orthorhombic OsThGe2 (Cmcm)
functional: r²SCAN
net spin moment: 0.00 Bohr magnetons per atom

ScTiAl2 (I4/mmm)
functional: r²SCAN
heat of formation: -0.45 eV atom⁻¹

Ti3SnC2 (P-3m1)
functional: GGA-PBEsol
electron-phonon resistivity at 300 K along the direction of highest conductivity: 13.69 μΩ cm
electrical resistivity anisotropy ratio (max/min): 1.96
phonon-limited electrical resistivity at 77 K from the Ziman formula: 1.63 μΩ cm
phonon-limited TCR at 300 K: 0.43 % per K
Drude transport lifetime τtr at T = 300 K: 17.4 fs
Drude plasma frequency ωp from PBEsol: 4.15 eV

half-Heusler AlLiSi
functional: r²SCAN
mass per unit volume: 1.99 g cm⁻³
decomposition energy (negative if stable): -102 meV per atom
E_coh per atom: 3.53 eV atom⁻¹

antiperovskite Mg3AsN (Pm-3m)
functional: r²SCAN
remark: without LO-TO splitting
top zone-centre optical mode: 556 cm-1

tetragonal TeSeO4 (P42/m)
functional: r²SCAN
heat of formation: -0.87 eV atom⁻¹

tetragonal AuMgCa (I4/mmm)
functional: GGA-PBEsol
mass per unit volume: 6.18 g cm⁻³
Fermi-level density of states: 0.52 per eV per atom

monoclinic Ni5Pr2B4 (C2/m)
functional: r2SCAN, quasi-harmonic to first order
direction-averaged linear expansion coefficient αL(300 K) computed with the r2SCAN functional: 9.1 ×10⁻⁶ K⁻¹
average linear thermal expansion coefficient from 300 to 1000 K calculated with r2SCAN: 10.5 ×10⁻⁶ K⁻¹
Grüneisen γ (300 K, r²SCAN): 1.49
thermal pressure coefficient αK_T at 300 K calculated with r²SCAN: 4.06 MPa/K

Th2GeON (P3m1)
functional: r²SCAN
atomic volume: 20.4 A^3/atom

tetragonal NbCdCsTe4 (I-4)
functional: HSE
theoretical bandgap: 1.72 eV

KSrSb (F-43m)
functional: HSE
theoretical bandgap: 1.94 eV

hexagonal Pd3LaB2 (P6/mmm)
functional: r²SCAN
remark: the magnetic order is undecided
maximum magnetic moment on an individual atom: 0.18 Bohr magnetons
saturation magnetization: 0.04 T
absolute spin polarisation at the Fermi level: 0.0 %
FM stabilisation energy against the most favourable competing order: 0.0 meV per magnetic atom

TiGe2O6 (R3)
functional: r2SCAN+rVV10
net spin moment: 0.00 Bohr magnetons per atom

monoclinic TlBrF4 (P21/c)
functional: r2SCAN+rVV10
net spin moment: 0.00 Bohr magnetons per atom

KNaSe (Pnma)
functional: r2SCAN+rVV10
net spin moment: 0.00 Bohr magnetons per atom

AcTe3 (Cmcm)
functional: r2SCAN+rVV10
heat of formation: -1.25 eV atom⁻¹

HBO2 (R3)
functional: HSE
theoretical minimum direct band gap: 8.76 eV

vacancy-ordered double perovskite rubidium hexachlorotitanate
functional: the Bethe-Salpeter equation (on r2SCAN's bands)
BSE binding energy of the lowest singlet exciton: 1.764 eV
E(first bright exciton) − E(S1): 433 meV
total oscillator strength f_tot of the first bright exciton: 0.87 per nm³
ΔEST: 171.0 meV

tetragonal Al2IrGe3 (I4cm), wavelength: 300, thickness: 10
functional: PBEsol, from the optical spectrum
Drude plasma energy ħω_p: 3.85 eV

monoclinic CdAsS3 (C2/m)
functional: HSE
theoretical bandgap: 2.57 eV

tetragonal HgCu2Br2 (I4/mmm)
functional: HSE06+D3
heat of formation: -0.22 eV atom⁻¹

orthorhombic GaMg (Cmcm)
functional: PBEsol with the coupling to phonons
electronic specific heat coefficient γ: 2.07 mJ/(mol K²)

trigonal ThTi2O6 (thorium titanate) (P-31m)
functional: HSE
theoretical bandgap: 4.87 eV

Y2PtH4 (I4/mmm)
functional: r²SCAN
heat of formation: -0.80 eV atom⁻¹

rhombohedral Pb2ScSbO6 (lead scandium antimonate) (R3)
functional: r²SCAN
net spin moment: 0.00 Bohr magnetons per atom

hexagonal Zn6Y2Ge3 (P-62m)
functional: r2SCAN+rVV10
largest principal plasma frequency: 2.59 eV
difference between the maximum and minimum plasma frequencies: 0.54 eV

B2 ScIr (Pm-3m)
functional: r²SCAN
mass per unit volume: 11.88 g cm⁻³
decomposition energy (negative if stable): -122 meV per atom
E_coh per atom: 6.70 eV atom⁻¹
Fermi-level density of states: 0.19 per eV per atom

rhombohedral RuTc3Sc2 (R-3m)
functional: linear response in PBEsol
total EPC strength: 0.89

hexagonal Pt2PdLi6 (P6/mmm)
functional: r2SCAN+rVV10
largest principal plasma frequency: 8.52 eV
difference between the maximum and minimum plasma frequencies: 4.54 eV

1T-tantalum diselenide (P-3m1)
functional: optB86b-vdW
net spin moment: 0.00 Bohr magnetons per atom

orthorhombic NaK2BP2 (Immm)
functional: r2SCAN+rVV10
net spin moment: 0.00 Bohr magnetons per atom

Na2LiSbSe3 (P213)
functional: r2SCAN+rVV10
atomic volume: 24.3 A^3/atom